Q: What does RPBE give for an adsorbed Ru monomer on a pseudomorphic Pd double layer on W(110) (remark: not checked against measurements; the adatom is metastable, as it's lower once it enters or rearranges the surface; the added element's arrangement is assumed)?
A: The hopping barrier along the easiest diffusion direction is 0.718 eV and the Ea for exchange with a surface atom is 0.668 eV.